Calculated properties

ordered Mg0.5Cd0.5In2O4 (space group No. 216) was studied in PBEsol+D3 (remark: doubtful: it includes the strain energy of another functional's geometry), where its formation energy equals -1.82 eV/atom.
Ba2SrTi3O9 (space group No. 8) (-0.5% biaxial strain in the (001) plane) was studied in MACE-MPA-0+D3(BJ) (machine-learned potential), where its energy relative to the unstrained cell equals 0.604 meV/atom and its mean in-plane stress, positive in tension equals -1.555 GPa.
Within HSE06, an isolated sheet of ordered W0.5Mo0.5SSe (+3.2% uniaxial strain along a shortest lattice vector) is found to have a calculated smallest direct gap of 1.881 eV.
Within MACE-MPA-0 (machine-learned potential), BaReO3 (space group No. 221) (+1.5% biaxial strain in the (111) plane, other dimensions held) is found to have an energy relative to the unstrained cell of 6.745 meV/atom and a mean in-plane stress, positive in tension of 5.172 GPa.